First-principles data

[r2SCAN] Fe₃Ir₄Ga (P4₂/mmc): energy of the lowest non-altermagnetic order relative to the lowest altermagnetic order = 38.6 meV per magnetic atom, avg. altermagnetic splitting ΔE_avg = 0.065 eV, maximum altermagnetic splitting ΔE_max = 0.61 eV, degree of spin polarisation of a current flowing in the best direction = 80 %